Task: estimate the r²SCAN result for VMnB2 [Amm2].
Answer: total magnetic moment per atom 0.53 μB per atom

Task: estimate the r²SCAN result for PuCePbO2 [I4mm, tetragonal].
Answer: total magnetic moment per atom 1.12 μB per atom

Task: estimate the r²SCAN result for Ir2GaBa4O10 [Cmc21, orthorhombic].
Answer: total magnetic moment per atom 0.00 μB per atom

Task: estimate the r²SCAN+U+rVV10 result for CrLi3Na3Br8 [C2/m, monoclinic].
Answer: total magnetic moment per atom 0.27 μB per atom

Q: What does r²SCAN+rVV10 give for C4H12Cl2CuN20 [P4nc, tetragonal]?
A: The total magnetic moment per atom is 0.03 μB per atom.

Task: estimate the r²SCAN+U+rVV10 result for VCs2Cl4F2 [C2/m, monoclinic].
Answer: total magnetic moment per atom 0.00 μB per atom

Q: What does r²SCAN give for CoAuAl2 [P4/mmm]?
A: The total magnetic moment per atom is 0.00 μB per atom.

Q: What does r²SCAN+U give for TiNiFrOF5 [Imma, orthorhombic]?
A: The total magnetic moment per atom is 0.00 μB per atom.

Task: estimate the r²SCAN result for PuSrRb2O4 [P2/m, monoclinic].
Answer: total magnetic moment per atom 0.00 μB per atom

Q: What does r²SCAN give for BaCo6As4 [I4/mmm]?
A: The total magnetic moment per atom is 0.00 μB per atom.

Q: What does r²SCAN give for FeTaB4 [P6/mmm, hexagonal]?
A: The total magnetic moment per atom is 0.00 μB per atom.

Q: What does r²SCAN give for Ga3Ir4V [I4/mmm, tetragonal]?
A: The total magnetic moment per atom is 0.02 μB per atom.

Task: estimate the r²SCAN result for InCo2Ti2 [P4/mbm, tetragonal].
Answer: total magnetic moment per atom 0.00 μB per atom

Q: What does r²SCAN give for NiCr [P4/mmm, tetragonal]?
A: The total magnetic moment per atom is 0.10 μB per atom.

Q: What does r²SCAN+U+rVV10 give for TiOCl (titanium(III) oxychloride) [Pmmn, orthorhombic]?
A: The total magnetic moment per atom is 0.00 μB per atom.

Q: What does r²SCAN give for TiCoKS3 [P21/m, monoclinic]?
A: The total magnetic moment per atom is 0.00 μB per atom.

Task: estimate the r²SCAN result for RuMgSbO6 [P42nm, tetragonal].
Answer: total magnetic moment per atom 0.00 μB per atom

Task: estimate the r²SCAN+rVV10 result for Rb2NbCl4F2 [C2/m].
Answer: total magnetic moment per atom 0.00 μB per atom

Task: estimate the r²SCAN+rVV10 result for FeRb3S3 [Cmce, orthorhombic].
Answer: total magnetic moment per atom 0.00 μB per atom

Task: estimate the r²SCAN result for VRhPt6 [P4/mmm].
Answer: total magnetic moment per atom 0.00 μB per atom

Q: What does r²SCAN+rVV10 give for RaAgAmS3 [C2/m]?
A: The total magnetic moment per atom is 1.00 μB per atom.

Q: What does r²SCAN give for SrPdPtO6 [P312]?
A: The total magnetic moment per atom is 0.00 μB per atom.

Task: estimate the r²SCAN+U result for Mo2Ba5O10 [Cc, monoclinic].
Answer: total magnetic moment per atom 0.00 μB per atom

Q: What does r²SCAN give for PtCa3NaO6 [R-3c, rhombohedral]?
A: The total magnetic moment per atom is 0.09 μB per atom.